DFT results

We ran PBE on half-Heusler LiMgBi and found that its density is 5.02 g/cm³ and its cohesive energy is 2.31 eV/atom.
We ran r2SCAN+U on NiMoF6 (space group R-3, rhombohedral) and found that its calculated band gap is 1.96 eV.
When Ba3Pt2AuAs3 (space group P-62m, hexagonal) is calculated with r²SCAN, the energy of formation is -1.12 eV per atom.
When NaCuMnTe2 (space group Fdd2, orthorhombic) is calculated with r²SCAN, the largest altermagnetic splitting is 0.33 eV, the mean altermagnetic splitting is 0.074 eV and the lead of the best altermagnetic order over the best other is 18.4 meV per magnetic atom.